DFT results

compound, symmetry, case, functional, remark, result
NbOsTe4 (niobium osmium telluride), "Pmn21, No. 31", "structure optimized with r2SCAN, axes chosen so that c > b > a", r2SCAN+SOC, "without dispersion, so weakly bound layers or chains may lie too far apart", "ρ₀λ product along a (constant mean free path approximation) 26.3 ×10⁻¹⁶ Ω m²; ρ₀λ product along b (constant mean free path approximation) 118 ×10⁻¹⁶ Ω m²; ρ₀λ product along c (constant mean free path approximation) 239 ×10⁻¹⁶ Ω m²; resistivity times electron mean free path (same λ for all states, from the directional mean of the conductivity) 59.2 ×10⁻¹⁶ Ω m²"
"bare Si0.5Ge0.5(100), with buckled dimers (p(2×2))", -, "surface Ge atom (bonded to 2 Si and Ge, and to Si of the adsorbate; 0.5 Å below the adsorbate-free surface's top heavy atom) beside reacted SiH2I2 (split into H2ISi (on Ge and Si) and I (on Si)), coverage 0.82 per nm²", HSE06 ΔSCF on r2SCAN+rVV10 geometries, "its lab check passed, but had no case like this; one random arrangement of the alloy; a 3p hole stands in for the 3d one; other products may be lower", Ge 3d5/2 XPS peak position on a binding-energy scale zeroed at the adsorbate-free surface's vacuum level and calibrated with one measured line 34.28 eV; Ge 3d5/2 core-level shift with respect to the substrate line 0.35 eV
Ta(110) with a terrace Br coverage of 3.3 nm⁻², -, "etch step *TaBr3 + *Br → TaBr4(g) (the Ta is an adatom, and takes Br from the terrace), surface area of 1.23 nm² per cell", rev-vdW-DF2//r2SCAN+rVV10, not checked against measurements; a lower path may exist; the open-shell product is less sure; the saddle may be that of another motion, "highest overall barrier between any state and a later state, with the desorption step counted 5.21 eV"
solid C14H42Si7 (SMILES C[Si](C)(C)[Si]1([Si](C)(C)C)[Si](C)(C)[Si](C)(C)[Si](C)(C)[Si]1(C)C), -, molecular C2 phase with a 2-formula-unit primitive cell, r2SCAN+rVV10//rev-vdW-DF2, the same calculation in rev-vdW-DF2 missed its lab check on differences between like compounds, electronic sublimation energy (no vibrational corrections) 118.4 kJ mol⁻¹; sublimation enthalpy at 298 K from the static energy with a −2RT correction 113.4 kJ mol⁻¹